mBJ predicts that ordered Mg0.5Zn0.5S0.75Se0.25 (space group Amm2) has a calculated bandgap of 3.59 eV. WC predicts that a two-dimensional (2D) nanosheet of MgBrI (space group P3m1) (2 layers) has a calculated bandgap of 3.32 eV. HSE06 gives a two-dimensional (2D) nanosheet of Pt4Tl2Bi3I3 (space group Cm) (2 layers) a calculated bandgap of 1.03 eV. PBEsol gives ordered In0.6Al0.4As (space group Imm2) a calculated bandgap of 0.41 eV. PBE gives ordered Sr1.5Ca1.5Hg2 (space group Amm2) a calculated bandgap of 0.00 eV. PBE predicts that the (11-20) NiFe surface (space group R-3m) (6.2 Å film) has a calculated bandgap of 0.00 eV. HSE06 predicts that GeSb2Se4 (space group R3m) (remark: doubtful: the step to a band edge, which was taken from another method's bands, may not hold here) has a calculated bandgap of 0.34 eV. LDA gives theta-alumina (space group C2/m) a calculated bandgap of 4.37 eV. As measured, it has a band gap of 7.4 eV (θ). PW91 gives the (11-20) surface of FeMo2 (space group P-3m1) (10.9 Å film) a calculated bandgap of 0.00 eV. LDA predicts that the (010) Cd5HgS6 surface (space group Cm) (12.6 Å film) has a calculated bandgap of 1.28 eV. PBE predicts that NaSi2N3 (space group Cmc21) has a calculated bandgap of 4.37 eV. optB86b-vdW gives the (110) zinc blende gallium nitride surface (space group F-43m) (11.1 Å film) a calculated bandgap of 1.55 eV. In experiments on bulk GaN (zincblende, F-43m), the band gap is 3.3 eV (0 K, direct).